Computed values

Formula  System  Theory  IAO partial charge of the central Si [e]  IAO partial charge of the leaving silicon atom [e]
second transition state in the aqueous cleavage of the Si-Si bond of Si(OH)-Si at a corner of a ten-atom cage cut from silicon and capped with H, as on a (111) face (a cluster model of silicon) by water (helped by NH3)  3 further explicit waters, etchant at 1 mol/L, direct path with no adduct; at this point: H transfer  ωB97M-V/SMD//B3LYP-D4  1.08  -0.10